Simulation summary

PET-OMAD-S+D3(BJ) (machine-learned potential) gives MgSiO3 [C2/m] (+2.4% biaxial strain in the (001) plane, other dimensions held) a strain energy Es of 11.77 meV per atom and an average in-plane normal stress (+ tensile, − compressive) of 7.499 GPa.
DFT-r2SCAN predicts that Sc2CuAgSn2S6 [Cm, monoclinic] (uniaxially strained by +2% along [100], zero transverse strain) has a strain energy Es of 1.404 meV per atom and a uniaxial stress (tension positive) of 1.014 GPa.
GFN1-xTB (tight binding) predicts that Al3P2As [I-4m2, tetragonal] (+1.5% biaxial strain in (001), no Poisson relaxation) has a strain energy Es of 4.468 meV per atom and an average in-plane normal stress (+ tensile, − compressive) of 2.133 GPa.
DFT-PBEsol predicts that Ga2AlPAs2 [P3m1] (+0.75% biaxial strain in the (0001) plane) has a strain energy Es of 1.194 meV per atom and an average in-plane normal stress (+ tensile, − compressive) of 1.256 GPa.
SevenNet-l3i5 (machine-learned potential) gives Nb2TiSiC4 [P3m1, trigonal] (+1.6% [11-20] uniaxial strain) a strain energy Es of 1.279 meV per atom and a uniaxial stress (tension positive) of 1.894 GPa.
DFT-r2SCAN gives ordered K0.4Li0.6I [C2/m, monoclinic] (+1.8% shear, axes [001] and [010]) a strain energy Es of 0.263 meV per atom and a σ_shear of 0.134 GPa.
rigid-ion Morse (force field) gives ordered Mg0.5Zn0.5O [P4/nmm, tetragonal] (+3% [100] uniaxial strain) a strain energy Es of 6.571 meV per atom and a uniaxial stress (tension positive) of 7.380 GPa.
DFT-PBEsol gives MgCdPt2In2 [P-4m2, tetragonal] (+2% biaxial strain in (001), no Poisson relaxation) (remark: doubtful) a strain energy Es of 10.51 meV per atom.
r2SCAN+D3(BJ)-ATM predicts that Cu2CdGeTe4 [I-42m, tetragonal] (-1.6% [001] uniaxial strain) has a strain energy Es of 0.847 meV per atom and a uniaxial stress (tension positive) of -0.584 GPa.
DFT-r2SCAN gives silver aluminum sulfide (AgAlS2) [R-3m, rhombohedral] (-1.2% [1-100] uniaxial strain) a strain energy Es of 0.896 meV per atom and a uniaxial stress (tension positive) of -1.176 GPa.
MACE-MPA-0 (machine-learned potential) predicts that LaCuO3 [R-3c, rhombohedral] (+2.4% [11-20] uniaxial strain) has a strain energy Es of 3.912 meV per atom and a uniaxial stress (tension positive) of 3.951 GPa.
PET-MAD-S 1.6 (machine-learned potential) gives zircon-type lutetium orthovanadate [I41/amd, tetragonal] (+1.2% [001] uniaxial strain) a strain energy Es of 1.436 meV per atom and a uniaxial stress (tension positive) of 2.954 GPa.
SG4 gives InGaAsSb [Pmm2, orthorhombic] (-4.5% [100] uniaxial strain) a strain energy Es of 12.13 meV per atom and a uniaxial stress (tension positive) of -3.084 GPa.
DFT-PBEsol predicts that magnesium aluminate spinel (-2.4% biaxial strain in (111), no Poisson relaxation) has a strain energy Es of 17.93 meV per atom and an average in-plane normal stress (+ tensile, − compressive) of -12.76 GPa.
DFT-r2SCAN predicts that Ba2SrPbSe4 [P2/m, monoclinic] (biaxially strained by +1.5% in the (001) plane) has a strain energy Es of 3.039 meV per atom and an average in-plane normal stress (+ tensile, − compressive) of 0.961 GPa.
rigid-ion Morse (force field) predicts that tialite (aluminum titanate) (-1.2% [010] uniaxial strain) (remark: doubtful: it relaxed to a cell whose proportions differ from the given one's by over 8%) has a strain energy Es of 1.065 meV per atom and a uniaxial stress (tension positive) of -2.816 GPa.
PBEsol+D3(BJ) predicts that GaAl5N6 [P3m1, trigonal] (-3% [0001] uniaxial strain) has a strain energy Es of 12.49 meV per atom and a uniaxial stress (tension positive) of -12.42 GPa.
DFT-r2SCAN predicts that ZnAlSbTe [R3m, rhombohedral] (-1% [1-100] uniaxial strain) has a strain energy Es of 0.688 meV per atom and a uniaxial stress (tension positive) of -0.759 GPa.
SevenNet-l3i5 (machine-learned potential) predicts that lead sesquioxide (Pb2O3) [P21/c, monoclinic] (+3% [100] uniaxial strain) has a strain energy Es of 4.299 meV per atom and a uniaxial stress (tension positive) of 2.773 GPa.
DFT-r2SCAN predicts that Cd2OTe [I-42d] (-1.5% biaxial strain in the (001) plane) has a strain energy Es of 1.353 meV per atom and an average in-plane normal stress (+ tensile, − compressive) of -0.623 GPa.
optB88-vdW predicts that rhombohedral barium titanate (+0.75% [11-20] uniaxial strain) has a strain energy Es of 0.210 meV per atom and a uniaxial stress (tension positive) of 0.620 GPa.
rev-vdW-DF2 gives barium carbonate (BaCO3) [R3m, rhombohedral] (biaxially strained by -1% in the (0001) plane) a strain energy Es of 0.967 meV per atom and an average in-plane normal stress (+ tensile, − compressive) of -0.992 GPa.
DFT (LDA) predicts that In2Al5P3As4 [R3m, rhombohedral] (-4.5% [0001] uniaxial strain) has a strain energy Es of 18.93 meV per atom and a uniaxial stress (tension positive) of -5.838 GPa.
DFT-PBEsol gives Na3LiSr2O4 [Cm, monoclinic] (biaxially strained by -1% in the (100) plane) a strain energy Es of 1.204 meV per atom and an average in-plane normal stress (+ tensile, − compressive) of -1.351 GPa.
DFT-r2SCAN gives rutile germanium dioxide [P42/mnm, tetragonal] (-2.25% biaxial strain in (110), no Poisson relaxation) a strain energy Es of 23.03 meV per atom and an average in-plane normal stress (+ tensile, − compressive) of -18.66 GPa.
DFT-PBEsol gives Cs5F4Cl [C2/m] (+1.12% shear strain between [100] and [010]) a strain energy Es of 0.152 meV per atom and a σ_shear of 0.151 GPa.
DFT-PBEsol gives GaAlAsSb [R3m] (+1.5% shear strain between [11-20] and [0001]) a strain energy Es of 0.530 meV per atom and a σ_shear of 0.441 GPa.
DFT-PBEsol gives SrLaPSe [R3m, rhombohedral] (biaxially strained by +1.6% in the (0001) plane) a strain energy Es of 4.569 meV per atom and an average in-plane normal stress (+ tensile, − compressive) of 1.587 GPa.
DFT-PBEsol gives Tl3In2Cl2Br3 [Cm, monoclinic] (biaxially strained by -2.4% in the (001) plane) a strain energy Es of 2.747 meV per atom and an average in-plane normal stress (+ tensile, − compressive) of -0.546 GPa.
DFT-PBEsol gives Mo4W5 [P-3m1, trigonal] (+4.5% shear, axes [1-100] and [0001]) (remark: doubtful) a strain energy Es of 15.52 meV per atom.
SevenNet-l3i5 (machine-learned potential) gives Cs3H2F [Immm] (+1.5% biaxial strain in the (001) plane) a strain energy Es of 0.539 meV per atom and an average in-plane normal stress (+ tensile, − compressive) of 0.166 GPa.
PET-OMat-S (machine-learned potential) gives Pb5C4Ge [I-4m2, tetragonal] (+1% biaxial strain in (001), no Poisson relaxation) a strain energy Es of 1.994 meV per atom and an average in-plane normal stress (+ tensile, − compressive) of 1.441 GPa.